DFT results

- AlCu in Pm-3m, on the lattice of TiCu: PBE DOS within ~0.2 eV of E_F 0.366 states/eV per atom, average Fermi velocity 9.172 10⁵ m/s
- L1₁-ordered PtCu, +1% biaxial strain in the (0001) plane: BLYP DOS within ~0.2 eV of E_F 0.478 states/eV per atom, average Fermi velocity 6.712 10⁵ m/s, half-trace of the in-plane stress tensor (compression negative) 2.446 GPa